zinc-blende SiGe (space group F-43m), interstitial Mn, an ordered alloy, charge +1, spin 2, about C3v symmetry, nucleus: Mn with 4 Si at 2.40 to 2.52 Å and 6 Ge at 2.81 to 2.83 Å, part of the defect and with the most spin by r2SCAN on HSE06 geometries (remark: not checked against measurements) → nuclear quadrupole coupling constant of ⁵⁵Mn -45.8 MHz
rutile TiO2, Mn(Ti), charge 0, spin 3/2, about D2h symmetry, nucleus: Mn with 6 O at 1.90 to 1.93 Å, part of the defect and with the most spin by DD-PBE0 on HSE06 geometries (remark: not checked against measurements) → nuclear quadrupole coupling constant of ⁵⁵Mn 14.3 MHz
rutile SnO2, Mn(Sn), charge -1, spin 2, about C2h symmetry, nucleus: Mn with 6 O at 1.95 to 2.12 Å, part of the defect and with the most spin by PBEsol on HSE06 geometries (remark: not checked against measurements) → nuclear quadrupole coupling constant of ⁵⁵Mn 46.0 MHz